First-principles data

Compound & System & Theory & Remark & Infrared intensity (per cell, field normal to the surface) [km/mol] \\
\hline
α-cristobalite SiO2(101) with 4.9 single silanols per nm² & band of the Si-O stretch of OH bonded to Si (mixed with the motion of the slab's own bonds; bend of OH bonded to Si; the lower in wavenumber of 2 such; 2 modes per cell) at the reacting site after the step Mg-O-H* + HfCl4 → Mg-O-HfCl3* + HCl (earlier: MgCp2 binds at O-H and loses Cp as CpH, then H2O replaces the grafted group's Cp with OH, releasing CpH), 1.6 nm² cell & r²SCAN+rVV10 & not checked against measurements; the product may have lower forms & 140 \\